## Zr2N (I41/amd), +3% biaxial strain in the (001) plane
HSE06 results
lowest zone-centre optic mode frequency (negative when imaginary): 164.8 cm^-1

## orthorhombic V₅Ge (Cmmm)
HSE06 results
lowest zone-centre optic mode frequency (negative when imaginary): 139.3 cm^-1

## tetragonal PtBa₃O₄ (I4/mmm)
HISS results
lowest zone-centre optic mode frequency (negative when imaginary): 17.63 cm^-1

## tetragonal CoCdS₂ (P4̄m2)
rVV10 results
remark: not the ground state
lowest zone-centre optic mode frequency (negative when imaginary): 69.26 cm^-1

## SnI3 (C2/m)
LDA results
lowest zone-centre optic mode frequency (negative when imaginary): 16.27 cm^-1

## Mn2VO4 (C2/m), on the lattice of Zn2VO4
PBEsol results
lowest zone-centre optic mode frequency (negative when imaginary): 72.33 cm^-1

## rhombohedral AlScCO (R3̄m)
r2SCAN results
lowest zone-centre optic mode frequency (negative when imaginary): 136.2 cm^-1

## trigonal AgC₂N₃, [11̄00] axis strained uniaxially by +1%
r2SCAN results
lowest zone-centre optic mode frequency (negative when imaginary): 11.16 cm^-1
average ε∞: 3.604
n∞ (orientational average): 1.898